Calculated properties

Compound; System; Theory; Remark; O K-edge absorption onset shift relative to the same atom without the defect [eV]; O K-edge XANES centroid shift (same atom, with defect minus without) [eV]
amorphous InGaZnO4 of low density (4.75 g/cm³); "O atom (neighbours Ga at 1.87 Å (which has 4 O), In at 2.09 Å (5 O), In at 2.21 Å (5 O), In at 2.54 Å (4 O); 2.4 Å from the defect) at an O vacancy (charge 0; the missing O was bonded to 2 In and 1 Ga; nearest metals Ga at 1.9 Å, In at 1.9 Å, In at 2.4 Å, Zn at 3.3 Å and Zn at 3.4 Å)"; r2SCAN with a full core hole; "such values missed their lab check; a learned potential made the glass; the structure isn't a minimum in HSE06"; -0.11; -0.26